At the r2SCAN+rVV10 level, polar orthorhombic (Pca21) HfO2 with La on 12.5% of the cation sites and F on 6.25% of the anion sites (stress-free, one quasi-random Hf28La4O60F4 cell, uniform polarization reversal through the tetragonal structure) (remark: not checked against measurements; the tetragonal structure is distorted) shows an energy barrier for polarization reversal of 73.5 meV per formula unit, an energy of the polarization-reversed state with respect to the starting state, for a fixed dopant arrangement of 43.0 meV per formula unit and a Ps along c (ΔP/2) of 43.7 μC/cm2.